Calculated properties

Sc6MnSb2 in P-62m was studied in r2SCAN, where its absorptive part of the interband relative permittivity at 3 eV equals 9.5 and its absorptive part of the interband relative permittivity at 5 eV equals 7.6.
Experimentally, Ca(IO3)2·H2O (P21/c) has a density of 4.267 g/cm³ (brüggenite, calculated from X-ray cell). Within r2SCAN, brüggenite (Ca(IO3)2·H2O) is found to have a shear elastic modulus of 21.1 GPa, a Young's modulus of 52.7 GPa, a Poisson ratio (ν) of 0.25, a crystallographic density Dx of 4.26 g cm⁻³, a bulk modulus of 34.5 GPa and a universal anisotropy of 0.15.
YAg3Ni4O12 in Im-3 was studied in r2SCAN+U, where its spectral reflectance R(λ) at 450 nm equals 32 %, its spectral reflectance R(λ) at 550 nm equals 30 %, its spectral reflectance R(λ) at 633 nm equals 28 % and its spectral reflectance R(λ) at 650 nm equals 28 %.
Within r2SCAN, Ca3Ni2Zn7 in R-3m, #166 is found to have a ρλ figure of merit along the worst transport axis of 17.9 ×10⁻¹⁶ Ω m².